First-principles data

Compound & Symmetry & Case & Theory & Remark & B 1s XPS chemical shift relative to the defect-free host [eV] & Initial-state contribution to the B 1s core-level shift relative to the perfect crystal [eV] & ΔEB(B 1s) due to final-state effects (vs. the pristine host) [eV] \\
\hline
BN & #216 & Hᵢ-Si(B) complex, charge 0, atom: B with 4 N at 1.57 to 1.60 Å, 1.6 Å from the defect & r2SCAN ΔSCF & such values missed their lab check, which had only other elements & 0.25 & 0.37 & -0.12 \\